First-principles data

HSE06 gives C on the O site (CO) in HfO₂ in #29 (charge -1, spin 1/2, on the O site with 4 Hf at a mean 2.18 Å, about C1 symmetry, nucleus: Hf with 6 O at 2.09 to 2.31 Å and 1 C at 2.21 Å, 2.21 Å from the atom with the most spin) (remark: the electron may be partly the host's own; the isotropic part lacks core polarization) a ¹⁷⁷Hf A-tensor eigenvalue of smallest magnitude of 70.8 MHz, a hafnium-177 hyperfine interaction tensor eigenvalue with the middle absolute value of 72.0 MHz and a ¹⁷⁷Hf HFC principal value Aii (greatest in magnitude) of 106 MHz. HSE06 gives an oxygen divacancy (VO–VO) in ordered Hf₀.₅Zr₀.₅O₂ in #7 (polar orthorhombic phase, Hf and Zr in alternate (001) planes, charge -1, spin 1/2, on the O site with 2 Hf and 2 Zr at a mean 2.19 Å and the O site with 2 Hf and 2 Zr at a mean 2.19 Å, about C1 symmetry, nucleus: Hf with 6 O at 2.04 to 2.23 Å, 3.86 Å from the atom with the most spin) (remark: hardly checked against measurements for such a metal; this charge is never the stable one; the isotropic part lacks core polarization) a ¹⁷⁷Hf A-tensor eigenvalue of smallest magnitude of 48.5 MHz, a hafnium-177 hyperfine interaction tensor eigenvalue with the middle absolute value of 50.8 MHz and a ¹⁷⁷Hf HFC principal value Aii (greatest in magnitude) of 62.6 MHz. HSE06 predicts that interstitial H in HfSiO4 in I41/amd (charge 0, spin 1/2, about C2 symmetry, nucleus: Hf with 8 O at 2.11 to 2.29 Å, 2.87 Å from the atom with the most spin, mean of 2 alike) (remark: this charge is never the stable one; the isotropic part lacks core polarization) has a ¹⁷⁷Hf A-tensor eigenvalue of smallest magnitude of -3.14 MHz, a hafnium-177 hyperfine interaction tensor eigenvalue with the middle absolute value of -3.18 MHz and a ¹⁷⁷Hf HFC principal value Aii (greatest in magnitude) of -3.37 MHz.